{"compound": "brownmillerite GaFeCa2O5", "system": "(100) face, 2 O termination above O, from the bulk band edges", "method": "r2SCAN+U", "valence band maximum below the vacuum level [eV]": 5.58}
{"compound": "Bi2PdO4", "space_group": "P4/ncc", "system": "(111) surface, ending in half a plane of Bi over O, O, BiPdO, O, half a plane of Bi and O, from the bulk band edges", "method": "r²SCAN", "valence band maximum below the vacuum level [eV]": 3.63}
{"compound": "Zn4BeS5", "space_group": "I-4m2", "system": "(100) surface, ending in Zn4BeS5 over Zn4BeS5, from the bulk band edges", "method": "HSE", "valence band maximum below the vacuum level [eV]": 6.76}
{"compound": "CuCd2GaSe4", "space_group": "I-42m", "system": "(101) surface, ending in half a plane of Cu over Se, from the bulk band edges", "method": "r2SCAN+rVV10", "valence band maximum below the vacuum level [eV]": 5.31}
{"compound": "MnCaSr3O6", "space_group": "R-3c, #167", "system": "(10-11) face, O termination above SrCa, from the bulk band edges", "method": "r2SCAN+U", "valence band maximum below the vacuum level [eV]": 3.98}
{"compound": "Zn4TeSe3", "space_group": "P-43m, #215", "system": "(110) face, Zn2Se2 termination above Zn2TeSe, from the bulk band edges", "method": "HSE", "valence band maximum below the vacuum level [eV]": 6.01}
{"compound": "CaSr2O3", "space_group": "P-3m1, #164", "system": "(10-11) face, half a layer of Sr termination above O and Sr, from the bulk band edges", "method": "HSE", "valence band maximum below the vacuum level [eV]": 4.05}
{"compound": "Ag2Cr2O7", "space_group": "P-1", "system": "(10-1) surface, ending in O over O and CrO, from the bulk band edges", "method": "r²SCAN", "valence band maximum below the vacuum level [eV]": 7.46}